First-principles data

Compound & Symmetry & Case & Method & Remark & Volume [Å³ per atom] \\
\hline
tantalum molybdenum chromium nitride (TaMo$_2$CrN$_4$) & P3m1, #156 & at 3 GPa & PBEsol & doubtful & 9.5 \\
HfSeTe & P-6m2, #187 & -0.5% biaxial strain in the (0001) plane & rev-vdW-DF2 & - & 27.1 \\
bismuth ruthenium aluminum oxide (Bi$_2$RuAlO$_6$) & P4/mmm, #123 & - & PBEsol & - & 11.4 \\
L21 AlFe$_2$Nb & - & - & PBE & - & 12.9 \\